Crystal & Space group & Theory & Zn2PI–Zn2PBr mixing energy (P3m1 endmembers as reference) [meV per atom] \\
\hline
Zn6P3IBr2 & P31m, #157 & r2SCAN meta-GGA & -2.968 \\